Computed values

orthorhombic LiMnO4 (lithium permanganate) in Cmcm, Na(Li) center, substituted fraction x = 1/8 by DFT (PBEsol) → calculated maximum gap around the Fermi energy 1.528 eV, calculated energy gap between occupied and unoccupied states 1.528 eV
LiLa2FeO6 in R-3, Sc substituting for La, 1 in 8 by M05-2X (remark: not the ground state) → calculated maximum gap around the Fermi energy 4.174 eV, calculated energy gap between occupied and unoccupied states 4.174 eV, total spin magnetic moment of the cell 12 μB, maximum site-projected spin moment 3.307 μB